Ti₆Ru₂CoNiCu₂ (I4mm, tetragonal) was studied in WC (remark: doubtful: it includes the strain energy of another functional's geometry), where its energy of mixing from Ti3RuCoCu and Ti3RuNiCu in the P4mm structure equals -0.971 meV/atom.